Simulation summary

Fe<sub>2</sub>GeIn<sub>2</sub>O<sub>10</sub>PTh<sub>4</sub> [No. 99]
functional: r2SCANh
remark: the magnetic order is undecided
net magnetization: 0.00 Bohr magnetons per atom

Ag$_4$PaSb$_3$O$_{12}$ [R3m, #160]
functional: r²SCAN
net magnetization: 0.00 Bohr magnetons per atom

SnIr2O6 [Pmn21]
functional: r2SCAN+rVV10
remark: the magnetic order is undecided
net magnetization: 0.00 Bohr magnetons per atom

Zn$_2$MoSiN$_4$ [P6$_3$/mmc, #194]
functional: r²SCAN
volume: 9.8 Å^3/atom

Heusler Rh$_2$MnAl
functional: r²SCAN
theoretical band-gap energy: 0.00 eV

GeBN$_2$Cl [P3, #143]
functional: r2SCAN+rVV10
formation enthalpy: -0.84 eV/atom

Sc2Br3 [C2/m]
functional: r²SCAN
net magnetization: 0.00 Bohr magnetons per atom

Bi$_2$Sb$_2$Te$_3$ [R$\bar{3}$m, #166]
functional: r2SCAN+rVV10
net magnetization: 0.00 Bohr magnetons per atom

Ba$_2$PF [C2/c, #15]
functional: r²SCAN
formation enthalpy: -2.27 eV/atom

LiBC [P$\bar{6}$m2, #187]
functional: r²SCAN
density ρ: 2.15 g/cm^3
energy relative to the most stable decomposition products: 18 meV atom⁻¹
cohesive energy per atom: 5.56 eV/atom
N(E$_F$): 0.04 per eV per atom

Ag$_2$SeO$_2$ [P2$_1$3, #198], treated as non-magnetic
functional: HSE
formation enthalpy: -0.37 eV/atom

Sc$_2$In$_3$Ti$_6$S$_{16}$ [R3m, #160]
functional: r²SCAN
maximum on-site magnetic moment: 0.88 μ_B
saturation magnetization: 0.00 T
energy by which FM order is favored over the best competing order: -15 meV per magnetic atom